With HSE06 hybrid DFT, we obtain for orthorhombic CoAl₂TeO₈ (Cmmm) a calculated energy band gap of 2.02 eV.
Calculations on Y2CoRuGa (Imm2) with r2SCAN meta-GGA yield a Curie temperature TC of 334 K.